First-principles data

Formula  System  Functional  Remark  Equilibrium defect charge state for EF at the monoclinic ZrO2 VBM [e]  Stable q for EF = CBM of monoclinic ZrO2 [e]
interstitial-type O defect near the interface of a monoclinic ZrO2(001) layer on non-crystalline SiO2  3.6 Å into the monoclinic ZrO2 from interface 1, bonded to 1 O + 3 Zr at charge +2, bonded to 3 Zr at charge -2  HISS  one site in one model; shallow levels aren't counted; includes a wider rearrangement of the stack; the defect moves or rebonds away from this site; its depth differs with its charge  2  -2